Computed values

- reactant complex (RC) of HfI4(g) + cyclo[OSiH2OSiH2](g) → Hf(OSiH2OSiH2I)I3(g), singlet; second reactant: a molecular model of a siloxane ring of two Si; surface modeled: silica: PW6B95-D3(BJ)//ωB97X-D3(BJ) (remark: not checked against measurements) enthalpy change from the free reactants at 298 K -92.8 kJ/mol
- MoOClF3···SiF(OSiH3)3 product complex formed from MoOF4 and SiCl(OSiH3)3 in the gas phase, singlet; second reactant: a molecular model of a chloride; surface modeled: silica: ωB97M-V//ωB97X-D3(BJ) (remark: not checked against measurements) enthalpy change from the free reactants at 298 K -79.0 kJ/mol
- the product complex of the gas-phase silylation RhCp(CO)2 + SiH4 → Rh(SiH3)(CO)2 + CpH, singlet: PW6B95-D3(BJ)//ωB97X-D3(BJ) (remark: not checked against measurements) enthalpy change from the free reactants at 298 K 32.9 kJ/mol
- prereaction complex for MoOCl4(g) + SiF(OSiH3)3(g) → MoOCl3F(g) + SiCl(OSiH3)3(g), singlet; second reactant: a molecular model of a fluoride; surface modeled: silica: PW6B95-D3(BJ)//ωB97X-D3(BJ) (remark: not checked against measurements) enthalpy change from the free reactants at 298 K -51.6 kJ/mol
- the reactant complex of the gas-phase reaction HfCl4 + SiH(OSiH3)3 → HfHCl3 + SiCl(OSiH3)3, singlet; second reactant: a molecular model of a hydride; surface modeled: silica: ωB97M-V//ωB97X-D3(BJ) (remark: not checked against measurements) enthalpy change from the free reactants at 298 K -54.1 kJ/mol
- the product complex of the gas-phase ligand exchange MoBr4 + AlH(CH3)2 → MoHBr3 + Al(CH3)2Br, triplet: r²SCAN-D4//ωB97X-D3(BJ) (remark: not checked against measurements) enthalpy change from the free reactants at 298 K -119.3 kJ/mol
- intermediate of the gas-phase reaction Al(CH3CH(CH3)O)(CH3)2 + Si(NH2)(OSiH3)3 → Al(CH3)2(NH2) + Si(OSiH3)3(OCH(CH3)2), singlet, with both the old and the new bonds; second reactant: a molecular model of an amino group on oxide; surface modeled: silicon oxynitride: ωB97M-V//ωB97X-D3(BJ) (remark: not checked against measurements) enthalpy change from the free reactants at 298 K -111.8 kJ/mol
- reactant-complex minimum along the gas-phase reaction coordinate for NH3 + Si(O)(OSiH3)2 → Si(OH)(NH2)(OSiH3)2, singlet; second reactant: a molecular model of a silanone, which is an Si=O; surface modeled: silica: ωB97M-V//ωB97X-D3(BJ) (remark: not checked against measurements) enthalpy change from the free reactants at 298 K -135.1 kJ/mol
- entrance-channel complex of the gas-phase TiCl4 + SiCl3 → TiCl3 + SiCl4 abstraction, in the doublet electronic state: r²SCAN-D4//ωB97X-D3(BJ) (remark: not checked against measurements) enthalpy change from the free reactants at 298 K -14.1 kJ/mol
- the product complex of the gas-phase ligand exchange Nb((CH3)3CN)(N(CH3)2)3 + Al(CH3)3 → Nb((CH3)3CN)(N(CH3)2)2(CH3) + Al(N(CH3)2)(CH3)2, singlet: ωB97M-V//ωB97X-D3(BJ) (remark: not checked against measurements) enthalpy change from the free reactants at 298 K -163.7 kJ/mol
- reactant complex (RC) of the protolysis MoO2F2(g) + CH3OH(g) → MoO2(CH3O)F(g) + HF(g), spin-zero state: ωB97M-V//ωB97X-D3(BJ) (remark: not checked against measurements) enthalpy change from the free reactants at 298 K -60.5 kJ/mol
- the reactant complex of the gas-phase protolysis Rh(cod)Cp + HCl → Rh(cod)Cl + CpH, singlet; cod: 1,5-cyclooctadiene: r²SCAN-D4//ωB97X-D3(BJ) (remark: not checked against measurements) enthalpy change from the free reactants at 298 K -30.1 kJ/mol
- gas-phase adduct of CuI with HCl preceding oxidative addition to form CuHClI, spin-zero state: r²SCAN-D4//ωB97X-D3(BJ) (remark: not checked against measurements) enthalpy change from the free reactants at 298 K -86.7 kJ/mol
- intermediate of the gas-phase oxidative addition Ir(MeCp) + CH4 → IrH(MeCp)(CH3), multiplicity = 3, bonds present: both old and new: ωB97M-V//ωB97X-D3(BJ) (remark: not checked against measurements; strong spin-orbit coupling is left out) enthalpy change from the free reactants at 298 K -74.9 kJ/mol
- reactant complex of the gas-phase ligand exchange NiCp2 + AlH3 → NiHCp + AlH2Cp, 2S+1 = 3: r²SCAN-D4//ωB97X-D3(BJ) (remark: not checked against measurements) enthalpy change from the free reactants at 298 K -19.1 kJ/mol
- reactant complex of the gas-phase protolysis CuCl + CH3CH(CH3)OH → Cu(CH3CH(CH3)O) + HCl, spin-zero state: PBE0-D3(BJ)//ωB97X-D3(BJ) (remark: not checked against measurements) enthalpy change from the free reactants at 298 K -127.8 kJ/mol